F⁻-induced Si-Ge bond rupture with NH₄⁺ present in the Si(GeH₃)₃-GeH₃ cluster model of SiGe in aqueous media, 3 additional explicit water molecules, 1 M preassociated etchant, associative pathway by ωB97M-V/SMD//B3LYP-D4 (remark: this method missed its lab check; the change with temperature is unreliable; ωB97M-V's barriers for Ge and SiGe are far above those from measured etch rates) → Gibbs free energy of activation ΔG‡ at 80 °C for the greatest climb from the reactants or any previously reached minimum 131.0 kJ mol⁻¹, log₁₀(k_TST/s⁻¹) per bond (80 °C, [preassociated etchant] = 1 M) -6.5
the aqueous cleavage of the Sc-N bond of ScCl2(H2O)-NHSc(OH)2(H2O) (a cluster model of ScN) by HF, 3 further explicit waters, etchant at 1 mol/L, a path on which the metal first binds the new group by ωB97M-V/SMD//B3LYP-D4 (remark: this method missed its lab check; the change with temperature is unreliable; the metal has fewer neighbors than in many solids, so may react far more easily than its film; the metal may hold too few waters; ωB97M-V's barriers on metals are below measured ones; forms with a further bridge, which can be much lower, were left out) → Gibbs free energy of activation ΔG‡ at 80 °C for the greatest climb from the reactants or any previously reached minimum 74.2 kJ mol⁻¹, log10 of the per-bond transition state theory rate in s⁻¹ at 80 °C in 1 M etchant 1.9
reaction of HF with the zirconium silicate model compound Zr(OSiH₃)₂(OH)-OSiH₃ to break the Zr–O bond under aqueous conditions, explicit solvation by 3 further H2O, 1 mol dm⁻³ etchant, mechanism in which the metal first coordinates the new ligand by ωB97M-V/SMD//B3LYP-D4 (remark: this method missed its lab check; the change with temperature is unreliable; the metal has fewer neighbors than in many solids, so may react far more easily than its film; the metal may hold too few waters; ωB97M-V's barriers on metals are below measured ones; forms with a further bridge, which can be much lower, were left out) → Gibbs free energy of activation ΔG‡ at 80 °C for the greatest climb from the reactants or any previously reached minimum 57.0 kJ mol⁻¹, log10 of the per-bond transition state theory rate in s⁻¹ at 80 °C in 1 M etchant 4.4
aqueous Ge-O scission with OH⁻ as the etching species (Ge(OH)-OGeOH cluster for GeO), associative pathway, 3 additional explicit waters, etchant concentration 1 mol/L by ωB97M-V/SMD//B3LYP-D4 (remark: this method missed its lab check; the change with temperature is unreliable) → Gibbs free energy of activation ΔG‡ at 80 °C for the greatest climb from the reactants or any previously reached minimum 73.3 kJ mol⁻¹, log10 of the per-bond transition state theory rate in s⁻¹ at 80 °C in 1 M etchant 2.0
germanium–germanium bond cleavage of Ge(OGeH₃)(GeH₃)₂–GeH₃ by HF₂⁻ in water, modelling germanium under its native oxide, 3 additional explicit water molecules, 1 M etchant, direct pathway without adduct formation by ωB97M-V/SMD//B3LYP-D4 (remark: this method missed its lab check; the change with temperature is unreliable; ωB97M-V's barriers for Ge and SiGe are far above those from measured etch rates) → Gibbs free energy of activation ΔG‡ at 80 °C for the greatest climb from the reactants or any previously reached minimum 133.2 kJ mol⁻¹, log10 of the per-bond transition state theory rate in s⁻¹ at 80 °C in 1 M etchant -6.8
the aqueous cleavage of the Mo-O bond of MoO2(OH)-OMoO2OH (a cluster model of MoO3) by H2SO4, 3 further explicit waters, etchant at 1 mol/L, its parts already together, a path on which the metal first binds the new group by ωB97M-V/SMD//B3LYP-D4 (remark: this method missed its lab check; the change with temperature is unreliable; the metal has fewer neighbors than in many solids, so may react far more easily than its film; the metal may hold too few waters; ωB97M-V's barriers on metals are below measured ones; forms with a further bridge, which can be much lower, were left out) → Gibbs free energy of activation ΔG‡ at 80 °C for the greatest climb from the reactants or any previously reached minimum 41.7 kJ mol⁻¹, log₁₀(k_TST/s⁻¹) per bond (80 °C, [preassociated etchant] = 1 M) 6.7, Gibbs free energy of activation ΔG‡ at 160 °C for the greatest climb from the reactants or any previously reached minimum 59.5 kJ mol⁻¹, log₁₀(k_TST/s⁻¹) per bond (160 °C, [preassociated etchant] = 1 M) 5.8
HF-promoted Si–N hydrolysis of the silicon nitride model cluster Si(NHSiH₃)₃-NH₂ in water, associative pathway, 3 additional explicit waters, etchant concentration 1 mol/L by ωB97M-V/SMD//B3LYP-D4 (remark: this method missed its lab check; the change with temperature is unreliable; another of the molecules may react from a side branch more easily; ωB97M-V's Si-N barriers are far below those from measured etch rates) → Gibbs free energy of activation ΔG‡ at 80 °C for the greatest climb from the reactants or any previously reached minimum 50.5 kJ mol⁻¹, log10 of the per-bond transition state theory rate in s⁻¹ at 80 °C in 1 M etchant 5.4
H₂PO₄⁻-assisted hydrolysis of the Si–N bond in SiF₃-N(SiH₃)₂ (a silicon nitride cluster model) in aqueous solution, associative pathway, 3 additional explicit waters, etchant concentration 1 mol/L by ωB97M-V/SMD//B3LYP-D4 (remark: this method missed its lab check; the change with temperature is unreliable; another of the molecules may react from a side branch more easily; another path, with a much lower barrier, may be taken instead; ωB97M-V's Si-N barriers are far below those from measured etch rates) → Gibbs free energy of activation ΔG‡ at 80 °C for the greatest climb from the reactants or any previously reached minimum 44.5 kJ mol⁻¹, Gibbs free energy of activation ΔG‡ at 160 °C for the greatest climb from the reactants or any previously reached minimum 60.4 kJ mol⁻¹
water-only wet etch step on an oxidized Sn nitride surface (cluster SnF₃-NHSn(OH)₃, Sn-N bond hydrolyzed), 3 extra explicit H2O, pure water, hydrolysis reaction by ωB97M-V/SMD//B3LYP-D4 (remark: this method missed its lab check; the change with temperature is unreliable; the metal has fewer neighbors than in many solids, so may react far more easily than its film; the metal may hold too few waters; ωB97M-V's barriers on metals are below measured ones; forms with a further bridge, which can be much lower, were left out) → Gibbs free energy of activation ΔG‡ at 80 °C for the greatest climb from the reactants or any previously reached minimum 84.1 kJ mol⁻¹, log₁₀(k_TST/s⁻¹) per bond (pure H₂O, 80 °C) 0.4, Gibbs free energy of activation ΔG‡ at 160 °C for the greatest climb from the reactants or any previously reached minimum 84.2 kJ mol⁻¹, log₁₀(k_TST/s⁻¹) per bond (pure H₂O, 160 °C) 2.8
aqueous cleavage of the Sn-O bond of Sn(CH3)(OH)2-OSn(OH)2CH3 (a cluster model of a tin-oxo resist) by H2O2 (keeping its O-O bond), explicit solvation by 3 further H2O, 1 mol dm⁻³ etchant, mechanism in which the metal first coordinates the new ligand by ωB97M-V/SMD//B3LYP-D4 (remark: this method missed its lab check; the change with temperature is unreliable; the metal has fewer neighbors than in many solids, so may react far more easily than its film; the metal may hold too few waters; ωB97M-V's barriers on metals are below measured ones; forms with a further bridge, which can be much lower, were left out) → Gibbs free energy of activation ΔG‡ at 80 °C for the greatest climb from the reactants or any previously reached minimum 13.2 kJ mol⁻¹, log10 of the per-bond transition state theory rate in s⁻¹ at 80 °C in 1 M etchant 10.9
the aqueous cleavage of the Si-Si bond of SiH2(SiH3)-SiH3 (a cluster model of silicon) by HF2⁻, 1 further explicit water, etchant at 1 mol/L, associative path by ωB97M-V/SMD//B3LYP-D4 (remark: this method missed its lab check; the change with temperature is unreliable; with so few waters the barrier may be far off) → Gibbs free energy of activation ΔG‡ at 80 °C for the greatest climb from the reactants or any previously reached minimum 117.5 kJ mol⁻¹, log10 of the per-bond transition state theory rate in s⁻¹ at 80 °C in 1 M etchant -4.5
reaction Si(OH)₃-H + OH⁻ in water with N(CH₃)₄⁺, breaking the Si-H bond, 3 additional explicit water molecules, 1 M preassociated etchant, associative pathway by ωB97M-V/SMD//B3LYP-D4 (remark: this method missed its lab check; the change with temperature is unreliable; B3LYP-D4 and ωB97M-V disagree, so the saddle may be misplaced) → Gibbs free energy of activation ΔG‡ at 80 °C for the greatest climb from the reactants or any previously reached minimum 51.5 kJ mol⁻¹, log₁₀(k_TST/s⁻¹) per bond (80 °C, [preassociated etchant] = 1 M) 5.2
Si-Si bond of SiH(OH)-Si on an edge of an H-terminated ten-atom silicon cluster (a (100) surface model), oxidized by H₂O₂ in the presence of HF in water, extra explicit H2O: 3, etchant: 1 M and preassociated, oxidation: multistep by ωB97M-V/SMD//B3LYP-D4 (remark: this method missed its lab check; the change with temperature is unreliable) → Gibbs free energy of activation ΔG‡ at 80 °C for the greatest climb from the reactants or any previously reached minimum 83.4 kJ mol⁻¹, log₁₀(k_TST/s⁻¹) per bond (80 °C, [preassociated etchant] = 1 M) 0.5
Si-O scission of Si((CH₂)₃NH₂)(OH)₂-OSiH₃ by H₃PO₄, aqueous phase, low-k or silane-monolayer cluster model, associative pathway, 3 additional explicit waters, etchant concentration 1 mol/L by ωB97M-V/SMD//B3LYP-D4 (remark: this method missed its lab check; the change with temperature is unreliable) → Gibbs free energy of activation ΔG‡ at 80 °C for the greatest climb from the reactants or any previously reached minimum 55.5 kJ mol⁻¹, log10 of the per-bond transition state theory rate in s⁻¹ at 80 °C in 1 M etchant 4.7, Gibbs free energy of activation ΔG‡ at 160 °C for the greatest climb from the reactants or any previously reached minimum 63.4 kJ mol⁻¹, log10 of the per-bond transition state theory rate in s⁻¹ at 160 °C in 1 M etchant 5.3
aqueous Si-O scission with OH⁻ as the etching species (Si(OH)F₂-OSiH₃ cluster for SiO₂), associative pathway, 6 additional explicit waters, etchant concentration 1 mol/L by ωB97M-V/SMD//B3LYP-D4 (remark: this method missed its lab check; the change with temperature is unreliable) → Gibbs free energy of activation ΔG‡ at 80 °C for the greatest climb from the reactants or any previously reached minimum 66.2 kJ mol⁻¹, log10 of the per-bond transition state theory rate in s⁻¹ at 80 °C in 1 M etchant 3.1
cleavage, in aqueous solution, of the Si-N bond of the cluster SiF₃-N(SiH₃)₂ (representing silicon nitride) by NH₂OH acting through its O atom, associative pathway, 3 additional explicit waters, etchant concentration 1 mol/L by ωB97M-V/SMD//B3LYP-D4 (remark: this method missed its lab check; the change with temperature is unreliable; ωB97M-V's Si-N barriers are far below those from measured etch rates) → ΔG‡(80 °C, largest rise from reactants or any earlier minimum, incl. off-path) 57.4 kJ mol⁻¹